| compound | space group | case | theory | remark | result |
|---|---|---|---|---|---|
| one NO molecule on free-standing monolayer h-BN with a triangular nine-atom hole (six B and three N) whose 9 rim atoms each carry one H | - | in its physisorption well on the way out | r²SCAN+rVV10 | - | computed gap between the filled and empty levels at Γ (in a periodic sheet of 96 atoms) 1.10 eV |
| polar Pca2₁ ZrO2 with cation-site fractions of 9.38% Y and 9.38% V | - | zero external stress, one Zr26Y3V3O64 SQS supercell, one domain, index 1 for the long axis and 3 for the polar axis, pointing along P relative to fluorite | LDA | not checked against measurements; functionals disagree widely | piezoelectric constant e33 -1.02 C/m² |
| gas-phase dissociative ionization e⁻ + Mg(SMe)2 → Mg(SMe)⁺ + SMe + 2 e⁻ | - | - | B2GP-PLYP-D3(BJ)//ωB97X-D3(BJ) | not checked against measurements | thermochemical threshold energy at 0 K 10.17 eV |
| (101)-oriented alpha-cristobalite SiO2 with 4.9 Q3 Si-OH surface sites per nm² | - | band of the symmetric C-H stretch of CH3 bonded to O (one mode per cell) at the reacting site after the step O-H* + Hf(MeCp)2Me(OMe) → O-Hf(MeCp)2(OMe)* + CH4, A_cell = 1.6 nm² | r²SCAN+rVV10 | the product may have lower forms | mean length of the stretching bonds 1.096 Å; Cartesian force constant between the bond's two atoms (along the bond) 28.8 eV/Å² |
| nickel monoaluminide (NiAl) | #221 | shear displacement by [001] across the (110) plane, 2% biaxial tensile strain in the plane | RPBE on r²SCAN geometries | not checked against measurements | unstable stacking fault energy (relaxed only along the normal) 1175 mJ/m² |
| beta-silicon nitride | #176 | Fe interstitial (Fe_i), total magnetic moment 2 μB for q = 0 and 3 μB for q = -1, metastable configuration at q = 0 | HISS | a lower electronic state was found; from an extrapolated curve; such barriers missed their lab check, and real ones can be far lower | classical capture barrier from the configuration-coordinate curves (hole capture at charge -1) 1.98 eV |
| niobium disilicide (NbSi2) | #180 | Nb on the Si site (Nb_Si) | r²SCAN | - | relaxation volume (162-site supercell) 8.4 Å³; Bader charge of the antisite Nb atom 0.70 e |
| clean α-Al2O3(0001) surface | - | reaction Al* + 3 HCl(g) + 2 NH3(g) → Al vacancy holding 3 H + AlCl3(NH3)2(g) at a top Al atom (originally bonded to 3 O), A = 1.37 nm² per surface cell | rev-vdW-DF2//r²SCAN+rVV10 | not checked against measurements | overall reaction energy per atom removed -3.66 eV |